DFT results

Calculations on $\mathrm{Au_{Pd}}$ (site 2 of 3) in tetragonal Ca$_{4}$Pd$_{3}$Sb$_{8}$ (space group P-4m2, No. 115) (1/6 substitution) with r2SCAN yield an a-axis length of 4.475 Å, a lattice parameter c of 19.55 Å, an average bond length at the dopant site (4 nearest neighbors) of 2.765 Å and an atomic volume change ΔΩ/Ω$_{0}$ of -0.014 %.